trigonal SeSn3Te2 (space group #164), (11-20) surface plane, slab thickness = 6.5 Å
functional: revTPSS
theoretical electronic band gap: 0.0 eV

Cs2Mn3Se4 (space group Ibam)
functional: r2SCAN
remark: not the ground state
lattice parameter a: 6.286 Å
b-axis lattice constant: 12.12 Å
length of lattice vector c: 14.67 Å